According to rev-vdW-DF2 on r2SCAN+rVV10 geometries, one In atom on a free-standing pristine MoTe2 monolayer with the trigonal prismatic 1H structure (remark: not checked against measurements) has a penetration barrier through the sheet from the landing site of 3.19 eV. At the rev-vdW-DF2 on r2SCAN+rVV10 geometries level, one K atom on free-standing pristine monolayer 1H-MoSe2 (remark: not checked against measurements) shows a penetration barrier through the sheet from the landing site of 7.69 eV.